gas-phase fragmentation [Si3H8]⁺ → [Si2H5]⁺ + SiH3 / ωB97M-V//ωB97X-D3(BJ) (remark: not checked against measurements) / dissociation energy D_0: 1.61 eV
InGaZnO4 (amorphous, low density, 5.53 g/cm³), O atom (bonded to 1 In, 1 Ga and 2 Zn; 3.26 Å from the defect) at an O vacancy holding one H (charge +1; as H on metal; the missing O was bonded to 1 In and 2 Zn; nearest metals Zn at 1.5 Å, Zn at 1.6 Å, In at 2.5 Å, Ga at 2.9 Å and Zn at 3.4 Å) / HSE06 on r2SCAN geometries (remark: such values missed their lab check; a learned potential made the glass) / ¹⁷O quadrupolar coupling constant C_Q: -3.40 MHz
dissociation of adsorbed SiO into adsorbed O and Si on Al-terminated θ-CuAl2(001) / harmonic transition-state theory on rev-vdW-DF2 (remark: this method missed its lab check on barriers) / log10(kf/s⁻¹) at 200 °C: 8.0 / log10(kf/s⁻¹) at 300 °C: 8.9 / log10(kf/s⁻¹) at 400 °C: 9.5 / log10 of the reverse rate constant in s⁻¹ at 300 °C, per site at unit coverages: -1.9 / log10 of the reactive sticking coefficient at 300 °C: 0.0
amorphous In-Ga-Zn-O (In:Ga:Zn = 5:1:3), O atom (bonded to 2 In and 2 Zn; to 3 In and 1 Zn without the defect; 2.61 Å from the defect) at an O vacancy (charge +2; the missing O was bonded to 3 In and 1 Zn; nearest metals Zn at 2.1 Å, In at 2.5 Å, In at 2.8 Å, In at 2.9 Å and Zn at 3.2 Å) / LAK on r2SCAN geometries (remark: such values missed their lab check; a learned potential made the glass; includes a lasting rearrangement of the glass) / ¹⁷O quadrupolar coupling constant C_Q: 2.27 MHz